Relaxed structures from a DFT study of interstitial B at the C core of the basal 30° Shockley partial in SiC (P63mc)

They can include metastable forms and reference structures, such as a clean host or a free molecule. Learned potentials proposed many of the starting structures, and made any amorphous part.

The defect in the dipole's cell (BC448Si448, charge +3), relaxed in r2SCAN:
897
Lattice="19.1785 -20.1684 -0.681 18.2296 20.1684 0.7312 0 0 12.3107" pbc="T T T"
C 20.706 -0.314 0.029
Si 17.142 0.31 0.037
Si 20.813 -2.203 0.145
C 15.387 -0.333 0.089
Si 11.879 0.263 0.129
C 17.269 -17.958 0.176
Si 20.839 -17.335 0.184
C 20.889 -15.446 0.241
C 20.896 -5.354 0.248
Si 19.103 -4.731 0.234
C 19.051 -2.835 0.166
C 24.43 -2.803 0.199
Si 15.487 -2.222 0.197
Si 26.202 -2.151 0.217
C 15.552 -15.434 0.275
Si 19.115 -14.809 0.252
C 19.141 -12.915 0.286
C 24.499 -12.925 0.31
Si 15.587 -12.285 0.32
Si 20.925 -12.29 0.287
C 15.592 -10.403 0.322
C 20.931 -10.399 0.301
Si 17.37 -9.771 0.301
Si 22.712 -9.764 0.323
C 17.361 -7.879 0.286
C 22.705 -7.862 0.319
Si 15.582 -7.261 0.301
Si 20.917 -7.247 0.286
C 15.56 -5.375 0.275
Si 13.78 -4.756 0.315
Si 24.469 -4.704 0.285
C 13.732 -2.862 0.277
C 10.215 -0.497 0.318
C 13.805 -12.902 0.36
C 10.257 -10.39 0.427
C 26.287 -10.404 0.382
Si 12.038 -9.772 0.375
Si 28.07 -9.771 0.447
C 12.033 -7.891 0.358
Si 10.256 -7.284 0.418
Si 26.283 -7.22 0.392
C 10.252 -5.405 0.428
C 26.278 -5.303 0.362
C 28.066 -7.856 0.472
Si 8.476 -4.8 0.508
Si 29.895 -4.705 0.531
Si 10.248 -2.366 0.456
C 31.67 -5.349 0.585
C 8.479 -2.917 0.56
C 29.934 -2.798 0.582
Si 5.008 -2.225 0.644
C 3.227 -2.842 0.655
Si 31.753 -2.195 0.67
C 5.131 -0.328 0.715
C 31.873 -0.296 0.809
Si 3.348 0.311 0.752
Si 8.649 0.303 0.848
Si 35.421 0.322 0.817
Si 30.148 0.354 0.88
C 3.435 2.198 0.863
Si 7.04 2.809 0.947
Si 33.745 2.849 0.945
C 8.833 2.147 1.02
C 30.201 2.247 1.01
C 7.085 4.694 0.994
Si 5.298 5.344 0.961
Si 7.11 7.861 1.038
Si 28.485 2.983 1.139
Si 10.698 5.296 1.123
Si 32.022 5.382 1.061
C 10.688 7.209 1.121
C 28.489 4.83 1.162
Si 26.708 5.429 1.246
C 26.708 7.3 1.235
Si 12.473 7.852 1.204
Si 28.487 7.909 1.173
C 12.463 9.753 1.213
Si 24.925 10.4 1.229
C 24.928 12.281 1.223
Si 12.472 12.92 1.241
C 24.999 2.254 1.333
C 12.497 4.681 1.259
C 23.182 4.754 1.332
Si 16.077 5.35 1.33
Si 21.4 5.376 1.35
C 16.052 7.245 1.284
C 21.383 7.265 1.313
Si 17.827 7.877 1.306
Si 23.15 7.9 1.289
C 17.817 9.765 1.291
C 23.149 9.777 1.267
Si 14.248 10.388 1.259
Si 19.594 10.399 1.292
C 14.251 12.291 1.276
C 19.602 12.293 1.297
Si 17.826 12.914 1.304
Si 23.157 12.907 1.268
C 17.85 14.805 1.331
C 23.175 14.794 1.295
Si 16.08 15.436 1.328
Si 21.41 15.431 1.331
C 14.342 2.186 1.43
C 19.708 2.215 1.441
Si 12.525 2.787 1.363
Si 17.916 2.837 1.436
Si 23.218 2.871 1.387
C 17.866 4.725 1.364
C 16.128 17.334 1.383
Si 17.921 17.962 1.403
Si 25.069 0.361 1.471
C 18 19.858 1.477
C 18.062 -0.323 1.586
C 23.35 -0.299 1.555
Si 14.481 0.295 1.622
Si 19.808 0.321 1.551
C 19.932 -17.961 1.707
Si 18.169 -17.329 1.725
C 16.394 -2.847 1.736
C 21.732 -2.823 1.705
Si 18.15 -2.212 1.693
Si 23.498 -2.188 1.703
C 12.719 -0.359 1.727
C 18.215 -15.441 1.784
Si 16.449 -14.803 1.815
Si 21.789 -14.812 1.792
C 16.47 -12.913 1.849
C 21.817 -12.915 1.825
Si 18.253 -12.289 1.83
Si 23.604 -12.293 1.848
C 18.259 -10.402 1.838
Si 20.038 -9.769 1.837
C 14.698 -7.885 1.849
C 20.03 -7.872 1.827
Si 18.247 -7.254 1.819
C 18.226 -5.365 1.785
C 23.581 -5.336 1.825
Si 16.442 -4.741 1.797
Si 21.78 -4.722 1.781
C 27.205 -2.72 1.825
Si 12.85 -2.244 1.827
Si 12.926 -12.272 1.911
C 12.928 -10.398 1.905
C 23.608 -10.396 1.868
Si 14.705 -9.773 1.866
Si 25.392 -9.763 1.912
C 25.387 -7.849 1.92
Si 12.92 -7.275 1.886
Si 23.596 -7.235 1.863
C 12.905 -5.393 1.873
Si 27.19 -4.665 1.905
Si 9.364 -9.775 1.975
C 9.362 -7.899 1.962
Si 7.587 -7.283 2.025
Si 28.966 -7.23 2.027
C 28.975 -5.319 2.04
Si 11.13 -4.788 1.964
C 11.101 -2.885 2
C 7.593 -5.408 2.05
Si 5.832 -4.758 2.106
Si 32.582 -4.727 2.146
Si 7.639 -2.269 2.139
Si 29.051 -2.169 2.122
C 5.864 -2.862 2.166
C 32.63 -2.826 2.206
Si 2.348 -2.21 2.204
Si 34.433 -2.204 2.249
C 7.735 -0.37 2.274
C 2.431 -0.314 2.27
C 34.522 -0.307 2.343
Si 0.67 0.318 2.297
Si 5.981 0.298 2.302
C 29.28 -0.293 2.418
Si 32.775 0.331 2.372
Si 27.646 0.553 2.361
C 6.112 2.182 2.445
Si 4.335 2.828 2.427
C 32.849 2.219 2.478
Si 31.107 2.872 2.545
C 4.39 4.717 2.482
Si 9.788 2.747 2.644
C 9.792 4.654 2.631
C 31.126 4.753 2.606
Si 7.999 5.316 2.56
C 8.007 7.224 2.582
C 27.625 2.372 2.706
Si 29.376 5.426 2.689
C 29.376 7.296 2.704
Si 9.792 7.849 2.651
C 9.786 9.755 2.676
Si 11.569 10.39 2.742
Si 25.853 2.931 2.832
C 25.828 4.793 2.805
Si 13.397 5.33 2.801
C 13.375 7.23 2.759
C 24.043 7.282 2.825
Si 15.154 7.866 2.81
Si 20.491 7.886 2.849
Si 25.815 7.907 2.781
C 15.143 9.759 2.804
C 20.485 9.771 2.83
C 25.815 9.777 2.761
Si 16.924 10.394 2.827
Si 22.26 10.403 2.81
C 11.569 12.3 2.766
C 16.93 12.291 2.838
C 22.266 12.291 2.809
Si 15.152 12.913 2.824
Si 20.493 12.914 2.836
C 11.605 2.133 2.901
C 22.362 2.229 2.947
C 15.192 4.713 2.871
C 20.529 4.735 2.901
Si 18.744 5.362 2.895
Si 24.05 5.403 2.852
C 18.721 7.255 2.852
C 15.176 14.808 2.852
C 20.515 14.802 2.863
Si 18.747 15.435 2.879
C 18.793 17.331 2.932
C 26.076 -0.245 3.043
C 17.041 2.205 2.985
Si 15.242 2.825 2.957
Si 20.574 2.85 2.965
C 15.425 -0.337 3.149
C 20.715 -0.312 3.115
Si 17.163 0.311 3.105
Si 22.455 0.339 3.071
C 19.055 -2.834 3.247
Si 20.818 -2.202 3.225
C 17.269 -17.958 3.255
Si 20.829 -17.33 3.262
C 20.884 -15.441 3.319
Si 19.112 -14.807 3.329
C 20.898 -5.353 3.327
Si 19.105 -4.731 3.313
C 13.759 -2.875 3.345
C 24.452 -2.788 3.273
Si 15.505 -2.225 3.269
Si 26.236 -2.135 3.294
Si 11.802 0.25 3.299
C 15.552 -15.435 3.354
C 13.805 -12.904 3.439
C 19.139 -12.913 3.364
C 24.498 -12.922 3.388
Si 15.587 -12.287 3.397
Si 20.924 -12.288 3.365
C 15.593 -10.405 3.398
C 20.931 -10.398 3.379
Si 17.371 -9.773 3.378
Si 22.712 -9.764 3.401
C 12.034 -7.898 3.435
C 17.364 -7.881 3.363
C 22.705 -7.862 3.397
Si 15.586 -7.265 3.378
Si 20.917 -7.246 3.365
C 15.569 -5.38 3.351
C 26.282 -5.301 3.435
Si 13.792 -4.766 3.391
Si 24.478 -4.697 3.36
C 10.256 -10.393 3.507
C 26.287 -10.403 3.46
Si 12.038 -9.777 3.452
Si 28.07 -9.771 3.525
C 28.066 -7.856 3.548
Si 10.252 -7.298 3.49
Si 26.284 -7.219 3.467
C 10.246 -5.43 3.501
Si 8.476 -4.801 3.587
Si 29.896 -4.713 3.61
C 8.474 -2.924 3.648
Si 10.233 -2.33 3.61
C 31.672 -5.352 3.663
C 3.209 -2.847 3.731
C 29.939 -2.81 3.667
Si 4.983 -2.224 3.718
Si 31.756 -2.196 3.752
C 5.048 -0.327 3.795
Si 3.306 0.315 3.829
C 31.879 -0.298 3.903
Si 8.584 0.265 3.867
Si 35.422 0.321 3.897
Si 30.154 0.36 3.938
C 3.418 2.204 3.941
Si 7.029 2.809 4.024
Si 33.746 2.849 4.023
Si 5.296 5.347 4.039
C 10.214 -0.513 4.148
C 8.807 2.14 4.093
C 30.22 2.241 4.091
C 7.079 4.698 4.073
Si 32.023 5.38 4.138
Si 7.109 7.862 4.116
Si 28.507 2.949 4.204
C 28.488 4.804 4.246
Si 10.703 5.304 4.199
C 10.691 7.215 4.199
C 12.504 4.688 4.33
Si 26.711 5.421 4.322
C 26.709 7.293 4.313
Si 12.474 7.854 4.282
Si 28.486 7.907 4.253
C 12.465 9.754 4.29
C 23.148 9.775 4.345
Si 14.249 10.388 4.336
Si 24.924 10.398 4.307
C 24.926 12.278 4.301
Si 12.473 12.918 4.318
Si 23.155 12.905 4.345
C 25.005 2.269 4.406
Si 12.541 2.797 4.429
C 17.866 4.725 4.442
C 23.183 4.755 4.408
Si 16.077 5.35 4.409
Si 21.4 5.377 4.427
C 16.052 7.245 4.362
C 21.383 7.265 4.391
Si 17.827 7.876 4.384
Si 23.151 7.898 4.365
C 17.817 9.765 4.369
Si 19.594 10.399 4.37
C 14.253 12.291 4.354
C 19.602 12.292 4.374
Si 17.826 12.914 4.381
C 17.85 14.805 4.409
C 23.169 14.789 4.372
Si 16.08 15.436 4.406
Si 21.404 15.428 4.408
Si 25.115 0.395 4.524
C 14.359 2.189 4.5
C 19.709 2.215 4.519
Si 17.916 2.837 4.514
Si 23.217 2.875 4.462
C 16.128 17.333 4.463
Si 17.92 17.962 4.482
C 23.395 -0.292 4.633
Si 19.807 0.322 4.633
C 17.999 19.858 4.556
C 18.058 -0.321 4.67
Si 14.544 0.296 4.669
C 19.926 -17.959 4.787
Si 18.166 -17.327 4.805
C 16.395 -2.845 4.819
C 21.743 -2.818 4.782
Si 18.152 -2.21 4.774
Si 23.514 -2.186 4.779
C 12.851 -0.371 4.753
C 18.213 -15.439 4.863
Si 16.448 -14.802 4.894
Si 21.786 -14.808 4.869
C 16.469 -12.912 4.928
C 21.815 -12.912 4.902
Si 18.252 -12.288 4.908
Si 23.604 -12.293 4.925
C 18.259 -10.402 4.916
C 23.609 -10.396 4.946
Si 14.709 -9.779 4.944
Si 20.038 -9.768 4.915
C 14.707 -7.897 4.926
C 20.031 -7.872 4.905
Si 18.247 -7.254 4.897
Si 23.597 -7.233 4.939
C 12.93 -5.424 4.947
C 18.227 -5.365 4.864
C 23.585 -5.332 4.9
Si 16.442 -4.741 4.876
Si 21.784 -4.719 4.858
C 27.199 -2.734 4.908
Si 12.881 -2.266 4.885
Si 12.925 -12.275 4.99
C 12.928 -10.401 4.984
Si 25.392 -9.762 4.989
C 9.362 -7.899 5.042
C 25.388 -7.848 4.996
Si 12.932 -7.292 4.962
Si 11.157 -4.847 5.021
Si 27.187 -4.675 4.982
C 11.171 -3.016 5.026
Si 9.363 -9.775 5.054
Si 7.585 -7.283 5.102
Si 28.965 -7.233 5.105
C 7.586 -5.41 5.125
C 28.973 -5.322 5.119
Si 5.823 -4.761 5.18
Si 32.582 -4.729 5.225
C 5.836 -2.871 5.237
Si 7.594 -2.258 5.195
Si 29.027 -2.187 5.186
C 32.631 -2.828 5.288
Si 2.34 -2.211 5.284
Si 34.434 -2.205 5.329
C 7.594 -0.363 5.288
C 2.412 -0.314 5.357
C 29.18 -0.278 5.426
C 34.523 -0.308 5.428
Si 0.66 0.319 5.38
Si 5.907 0.304 5.359
Si 32.778 0.332 5.45
C 6.092 2.188 5.519
Si 4.323 2.836 5.502
C 32.852 2.219 5.56
Si 31.115 2.874 5.622
C 4.384 4.722 5.56
Si 8.002 5.315 5.632
Si 27.62 0.539 5.741
Si 9.803 2.745 5.688
C 9.797 4.655 5.702
C 31.127 4.751 5.685
C 8.008 7.224 5.66
Si 9.793 7.852 5.727
C 27.603 2.335 5.774
Si 29.375 5.418 5.766
C 13.375 7.23 5.837
C 29.375 7.288 5.782
C 9.787 9.757 5.754
C 25.815 9.775 5.838
Si 11.57 10.39 5.819
C 11.569 12.3 5.843
C 10.24 -0.518 5.9
Si 25.828 2.936 5.918
C 25.827 4.791 5.885
Si 13.397 5.329 5.88
Si 24.047 5.403 5.931
C 18.721 7.255 5.93
C 24.043 7.282 5.903
Si 15.154 7.866 5.888
Si 20.491 7.886 5.927
Si 25.816 7.905 5.858
C 15.143 9.759 5.882
C 20.484 9.77 5.908
Si 16.925 10.394 5.905
Si 22.259 10.402 5.888
C 16.93 12.291 5.916
C 22.265 12.29 5.887
Si 15.152 12.913 5.902
Si 20.492 12.913 5.914
C 15.176 14.807 5.93
C 20.513 14.8 5.942
C 11.638 2.154 5.957
C 22.364 2.231 6.023
Si 15.239 2.824 6.034
Si 20.574 2.85 6.042
C 15.191 4.713 5.95
C 20.529 4.736 5.979
Si 18.743 5.362 5.973
Si 18.745 15.434 5.958
C 18.788 17.329 6.013
Si 22.467 0.341 6.146
C 17.039 2.206 6.064
C 15.408 -0.332 6.245
C 20.723 -0.311 6.188
C 26.067 -0.263 6.166
Si 11.872 0.265 6.195
Si 17.154 0.311 6.194
C 17.269 -17.958 6.336
Si 20.827 -17.328 6.34
C 19.059 -2.833 6.325
Si 20.822 -2.201 6.302
C 15.552 -15.434 6.433
C 20.883 -15.44 6.397
Si 19.112 -14.806 6.407
C 19.139 -12.912 6.442
Si 20.924 -12.288 6.443
C 17.363 -7.88 6.441
Si 20.918 -7.245 6.442
C 15.567 -5.378 6.43
C 20.899 -5.352 6.404
Si 19.106 -4.73 6.391
Si 24.475 -4.702 6.439
C 13.752 -2.868 6.431
C 24.45 -2.792 6.355
Si 15.5 -2.221 6.352
Si 26.234 -2.169 6.389
C 13.806 -12.904 6.517
C 24.5 -12.925 6.465
Si 15.587 -12.286 6.477
C 15.592 -10.405 6.479
C 20.931 -10.397 6.457
C 26.287 -10.402 6.537
Si 12.037 -9.777 6.531
Si 17.37 -9.772 6.457
Si 22.712 -9.763 6.478
C 12.033 -7.897 6.513
C 22.706 -7.861 6.474
Si 15.585 -7.264 6.456
Si 26.283 -7.222 6.546
C 26.281 -5.305 6.515
Si 13.788 -4.762 6.468
Si 10.25 -2.326 6.486
C 10.256 -10.394 6.584
Si 28.07 -9.771 6.603
C 28.066 -7.857 6.627
Si 10.252 -7.294 6.572
C 10.247 -5.424 6.575
Si 8.478 -4.793 6.648
C 31.668 -5.348 6.741
Si 29.891 -4.71 6.687
C 8.484 -2.911 6.684
C 29.926 -2.796 6.738
Si 8.649 0.249 6.71
C 3.207 -2.848 6.81
Si 4.978 -2.226 6.792
Si 31.747 -2.199 6.826
C 5.028 -0.33 6.876
Si 3.295 0.316 6.914
C 31.845 -0.298 6.966
Si 35.42 0.322 6.981
Si 30.129 0.376 7.02
C 3.414 2.205 7.019
C 8.843 2.111 7.141
Si 7.042 2.793 7.083
Si 33.746 2.849 7.104
C 7.088 4.687 7.146
Si 5.299 5.342 7.113
C 30.209 2.245 7.166
Si 32.024 5.38 7.218
Si 7.11 7.862 7.192
Si 28.5 2.945 7.301
C 28.478 4.794 7.321
Si 10.704 5.308 7.271
C 10.691 7.217 7.275
Si 28.486 7.906 7.329
C 12.5 4.688 7.412
Si 26.704 5.421 7.405
C 16.052 7.245 7.44
C 26.708 7.292 7.392
Si 12.474 7.855 7.359
Si 23.15 7.898 7.444
C 12.465 9.755 7.368
C 17.817 9.765 7.447
C 23.148 9.775 7.423
Si 14.249 10.389 7.414
Si 19.594 10.399 7.448
Si 24.923 10.397 7.384
C 14.251 12.292 7.432
C 24.926 12.277 7.378
Si 12.472 12.919 7.397
Si 23.154 12.905 7.423
C 24.997 2.267 7.491
Si 12.533 2.795 7.504
Si 23.208 2.876 7.543
C 17.865 4.725 7.52
C 23.181 4.756 7.487
Si 16.076 5.35 7.487
Si 21.398 5.377 7.506
C 21.383 7.265 7.469
Si 17.826 7.877 7.462
C 19.601 12.292 7.453
Si 17.825 12.914 7.46
C 17.85 14.804 7.488
C 23.168 14.788 7.451
Si 16.079 15.435 7.485
Si 21.403 15.427 7.485
C 16.127 17.333 7.543
Si 25.092 0.394 7.644
C 14.345 2.189 7.579
C 19.706 2.215 7.595
Si 17.914 2.838 7.591
Si 17.92 17.962 7.563
C 17.998 19.858 7.644
C 18.058 -0.322 7.744
C 23.381 -0.295 7.713
Si 14.467 0.298 7.749
Si 19.805 0.321 7.707
C 12.691 -0.353 7.824
C 19.931 -17.96 7.867
Si 18.169 -17.327 7.884
C 18.215 -15.44 7.941
Si 21.789 -14.811 7.945
C 18.226 -5.364 7.941
Si 21.782 -4.72 7.937
C 16.393 -2.846 7.896
C 21.739 -2.819 7.861
Si 18.15 -2.211 7.851
Si 23.508 -2.188 7.861
Si 16.45 -14.802 7.972
C 16.471 -12.912 8.006
C 21.817 -12.915 7.979
Si 18.253 -12.288 7.986
Si 23.604 -12.292 8.002
C 18.259 -10.401 7.994
C 23.608 -10.396 8.022
Si 14.704 -9.773 8.021
Si 20.038 -9.768 7.993
C 14.696 -7.884 8.003
C 20.03 -7.871 7.982
Si 12.917 -7.271 8.039
Si 18.247 -7.253 7.974
Si 23.596 -7.235 8.017
C 12.901 -5.387 8.023
C 23.583 -5.334 7.978
Si 16.441 -4.74 7.953
C 27.191 -2.741 7.992
Si 12.841 -2.239 7.953
Si 12.925 -12.274 8.066
C 12.926 -10.4 8.062
Si 9.364 -9.774 8.132
Si 25.392 -9.763 8.067
C 9.362 -7.898 8.12
C 25.387 -7.85 8.075
Si 11.125 -4.778 8.087
Si 27.184 -4.681 8.064
C 11.088 -2.867 8.075
Si 7.587 -7.281 8.176
Si 28.965 -7.233 8.184
C 7.592 -5.406 8.194
C 28.972 -5.319 8.197
Si 7.632 -2.27 8.243
C 7.701 -0.371 8.246
Si 5.83 -4.758 8.252
Si 32.579 -4.726 8.303
C 5.859 -2.864 8.304
Si 29.016 -2.187 8.27
C 32.623 -2.823 8.364
Si 2.347 -2.211 8.364
Si 34.429 -2.204 8.406
C 2.427 -0.314 8.449
Si 5.957 0.297 8.384
C 29.15 -0.273 8.503
C 34.506 -0.306 8.502
Si 0.669 0.319 8.466
Si 32.756 0.335 8.529
C 6.11 2.18 8.585
C 32.843 2.22 8.636
Si 4.332 2.829 8.573
C 4.39 4.717 8.635
Si 31.106 2.874 8.71
Si 8 5.318 8.706
C 8.007 7.225 8.736
Si 9.798 2.76 8.751
C 9.794 4.661 8.772
C 31.124 4.752 8.762
Si 29.371 5.417 8.846
Si 9.793 7.85 8.805
C 9.787 9.756 8.832
Si 27.603 0.541 8.913
C 27.592 2.335 8.865
C 13.374 7.23 8.916
C 29.373 7.288 8.856
Si 25.815 7.907 8.936
C 25.815 9.777 8.915
Si 11.57 10.39 8.897
C 11.568 12.301 8.921
C 11.614 2.149 9.043
Si 25.818 2.936 9.009
C 15.189 4.711 9.027
C 25.824 4.792 8.966
Si 13.395 5.329 8.957
Si 24.044 5.404 9.011
C 18.72 7.255 9.008
C 24.042 7.283 8.981
Si 15.154 7.866 8.966
Si 20.49 7.887 9.005
C 15.142 9.759 8.96
C 20.484 9.771 8.986
Si 16.924 10.394 8.983
Si 22.259 10.403 8.966
C 16.929 12.292 8.994
C 22.266 12.291 8.966
Si 15.151 12.914 8.98
Si 20.493 12.914 8.993
C 15.174 14.809 9.008
C 20.515 14.801 9.022
Si 18.747 15.434 9.037
C 17.035 2.204 9.14
C 22.356 2.231 9.101
Si 15.236 2.823 9.112
Si 20.569 2.85 9.12
C 20.526 4.736 9.057
Si 18.742 5.362 9.051
C 18.793 17.33 9.092
C 26.038 -0.268 9.239
Si 22.445 0.338 9.225
C 15.387 -0.334 9.302
C 20.706 -0.313 9.261
Si 17.141 0.31 9.258
C 17.268 -17.957 9.411
Si 20.838 -17.334 9.418
C 19.052 -2.834 9.402
C 24.443 -2.795 9.435
Si 15.486 -2.223 9.422
Si 20.814 -2.202 9.379
Si 11.812 0.269 9.37
C 15.552 -15.434 9.509
C 20.889 -15.445 9.474
Si 19.116 -14.808 9.485
C 19.141 -12.914 9.519
C 24.497 -12.922 9.543
Si 20.926 -12.29 9.521
C 20.931 -10.399 9.535
Si 17.369 -9.771 9.534
C 17.361 -7.878 9.518
Si 15.581 -7.26 9.533
Si 20.917 -7.246 9.519
C 15.56 -5.374 9.506
C 20.896 -5.353 9.481
Si 13.78 -4.755 9.542
Si 19.103 -4.731 9.469
Si 24.473 -4.703 9.519
C 13.731 -2.862 9.495
Si 26.225 -2.167 9.474
C 13.806 -12.903 9.594
Si 15.587 -12.285 9.553
C 15.591 -10.403 9.555
C 26.287 -10.403 9.615
Si 12.037 -9.772 9.607
Si 22.712 -9.765 9.555
C 12.033 -7.89 9.59
C 22.705 -7.862 9.552
Si 10.255 -7.283 9.643
Si 26.283 -7.223 9.625
C 10.25 -5.405 9.647
C 26.279 -5.307 9.595
C 10.257 -10.39 9.661
Si 28.07 -9.772 9.681
C 28.066 -7.857 9.705
Si 8.474 -4.801 9.726
Si 10.225 -2.338 9.659
Si 8.548 0.366 9.698
C 31.666 -5.346 9.819
Si 29.889 -4.703 9.767
C 8.47 -2.921 9.767
C 29.919 -2.787 9.82
C 10.16 -0.462 9.829
C 3.227 -2.842 9.887
Si 5.006 -2.226 9.865
Si 31.739 -2.194 9.906
C 5.125 -0.329 9.954
C 31.828 -0.293 10.046
Si 3.345 0.311 9.993
Si 35.419 0.322 10.054
Si 30.1 0.379 10.141
C 3.434 2.199 10.097
C 8.802 2.164 10.194
C 30.196 2.252 10.247
Si 7.027 2.827 10.156
Si 33.745 2.85 10.181
C 7.079 4.705 10.222
Si 5.295 5.349 10.19
Si 32.023 5.381 10.295
Si 7.109 7.861 10.27
Si 28.479 2.951 10.402
C 28.479 4.804 10.397
Si 10.7 5.299 10.351
C 10.689 7.211 10.355
Si 12.473 7.852 10.438
Si 28.485 7.91 10.405
C 12.463 9.753 10.446
C 12.499 4.685 10.489
Si 26.704 5.426 10.484
C 16.051 7.244 10.518
C 21.383 7.266 10.546
C 26.708 7.297 10.469
Si 17.826 7.876 10.539
Si 23.15 7.901 10.522
C 17.816 9.765 10.525
C 23.149 9.777 10.5
Si 14.247 10.389 10.492
Si 19.594 10.399 10.526
Si 24.924 10.401 10.461
C 14.25 12.292 10.51
C 19.601 12.293 10.531
C 24.929 12.282 10.455
Si 12.47 12.921 10.475
Si 17.825 12.914 10.537
Si 23.157 12.907 10.5
C 23.175 14.793 10.527
C 24.986 2.26 10.568
Si 12.533 2.794 10.586
Si 23.208 2.874 10.621
C 17.863 4.724 10.598
C 23.179 4.756 10.565
Si 16.074 5.348 10.565
Si 21.397 5.378 10.583
C 17.85 14.805 10.566
Si 16.08 15.436 10.562
Si 21.409 15.43 10.563
C 16.128 17.334 10.618
Si 17.921 17.962 10.639
Si 25.066 0.374 10.723
C 14.347 2.187 10.658
C 19.703 2.214 10.674
Si 17.911 2.835 10.67
C 17.998 19.858 10.718
C 18.042 -0.322 10.82
C 23.347 -0.295 10.773
Si 14.499 0.294 10.831
Si 19.796 0.32 10.783
C 19.936 -17.962 10.942
C 21.731 -2.823 10.937
Si 18.142 -2.211 10.927
Si 23.495 -2.185 10.937
C 12.77 -0.361 10.913
Si 18.171 -17.329 10.959
C 18.216 -15.441 11.017
Si 16.45 -14.803 11.049
Si 21.792 -14.816 11.024
C 18.221 -5.364 11.018
Si 16.435 -4.738 11.03
Si 21.78 -4.722 11.014
C 16.381 -2.843 10.972
Si 12.851 -2.251 11.041
C 16.47 -12.912 11.083
C 21.819 -12.918 11.058
Si 12.926 -12.27 11.143
Si 18.253 -12.289 11.063
Si 23.604 -12.292 11.081
C 12.927 -10.395 11.138
C 18.259 -10.402 11.071
C 23.608 -10.396 11.101
Si 14.706 -9.773 11.099
Si 20.038 -9.768 11.07
Si 25.392 -9.763 11.146
C 14.7 -7.887 11.081
C 20.029 -7.872 11.059
Si 12.924 -7.277 11.118
Si 18.245 -7.253 11.051
Si 23.595 -7.236 11.095
C 12.913 -5.401 11.103
C 23.58 -5.338 11.056
Si 27.185 -4.674 11.143
C 27.191 -2.74 11.068
Si 9.366 -9.769 11.209
C 9.367 -7.888 11.197
C 25.387 -7.85 11.153
Si 11.141 -4.805 11.177
C 11.116 -2.939 11.184
Si 7.589 -7.28 11.256
Si 28.965 -7.231 11.261
C 7.596 -5.403 11.279
C 28.972 -5.319 11.275
Si 5.834 -4.761 11.335
Si 7.642 -2.309 11.342
B 9.612 -0.453 11.265
Si 32.581 -4.726 11.379
C 5.865 -2.858 11.391
C 32.627 -2.824 11.436
Si 2.356 -2.21 11.44
Si 29.014 -2.159 11.362
C 7.878 -0.362 11.407
Si 34.43 -2.203 11.48
C 2.444 -0.315 11.515
Si 0.677 0.317 11.536
Si 6.029 0.301 11.501
C 29.14 -0.257 11.627
C 34.513 -0.306 11.572
Si 32.766 0.336 11.602
C 6.139 2.176 11.67
C 32.844 2.222 11.71
Si 4.344 2.821 11.656
C 4.396 4.711 11.714
Si 31.103 2.875 11.786
C 31.125 4.755 11.838
Si 7.998 5.315 11.788
C 8.007 7.222 11.815
C 27.584 2.375 11.936
Si 9.794 2.737 11.85
C 9.79 4.644 11.854
Si 29.374 5.428 11.919
C 29.376 7.297 11.931
Si 9.792 7.849 11.884
C 9.786 9.755 11.91
C 25.819 4.8 12.041
Si 13.393 5.326 12.037
C 13.373 7.228 11.994
Si 15.153 7.865 12.044
Si 25.815 7.91 12.014
C 15.142 9.759 12.037
C 25.816 9.781 11.993
Si 11.569 10.39 11.975
Si 22.26 10.404 12.044
C 11.568 12.3 11.999
C 22.267 12.292 12.043
C 11.623 2.14 12.122
Si 25.828 2.94 12.072
C 15.188 4.71 12.107
C 20.527 4.736 12.134
Si 18.743 5.362 12.128
Si 24.045 5.407 12.087
C 18.721 7.255 12.085
C 24.041 7.286 12.059
Si 20.491 7.887 12.082
C 20.485 9.771 12.063
Si 16.924 10.393 12.06
C 16.929 12.291 12.071
Si 15.151 12.913 12.058
Si 20.494 12.915 12.069
C 15.175 14.808 12.085
C 20.518 14.804 12.098
Si 18.749 15.435 12.113
C 25.945 -0.287 12.243
C 17.034 2.204 12.221
C 22.358 2.229 12.181
Si 15.233 2.821 12.193
Si 20.572 2.849 12.198
C 18.799 17.332 12.167
Si 22.445 0.336 12.298
Si 27.579 0.558 12.293
